DFT results

Q: What does PBEsol give for RbLi₅H₄At₂ [C222, no. 21] (remark: without LO-TO splitting)?
A: The highest zone-center phonon frequency is 898 cm-1.

Task: estimate the r2SCAN result for NbV₂SiC₄ [P3m1, no. 156] (remark: without LO-TO splitting).
Answer: highest zone-center phonon frequency 749 cm-1

Q: What does PBEsol give for CdSiBi₂ [I-42d, no. 122] (-1% [100] uniaxial strain) (remark: without LO-TO splitting)?
A: The highest zone-center phonon frequency is 297 cm-1.

Q: What does PET-OMAD-S (machine-learned potential) give for Sn₂Si₃Ge₅ [R3m, no. 160] ([0001]–[1-100] shear strain: +2.25%) (remark: without LO-TO splitting)?
A: The highest zone-center phonon frequency is 378 cm-1.

Q: What does MACE-MPA-0 (machine-learned potential) give for MgGe₄O₉ [C2, no. 5] (remark: without LO-TO splitting)?
A: The highest zone-center phonon frequency is 856 cm-1.

Task: estimate the r2SCAN result for InAsS [P2₁/m, no. 11] (+2.4% [100] uniaxial strain) (remark: without LO-TO splitting).
Answer: highest zone-center phonon frequency 296 cm-1

Q: What does r2SCAN+D3(BJ) give for In₄Se₃S [R3m, no. 160] ((0001)-plane biaxial strain: -1%) (remark: without LO-TO splitting)?
A: The highest zone-center phonon frequency is 274 cm-1.

Q: What does HSE06 give for MnCo₂Ge [Fm-3m, no. 225] (ε = +1.6% along [111], all other strain components zero) (remark: without LO-TO splitting)?
A: The highest zone-center phonon frequency is 277 cm-1.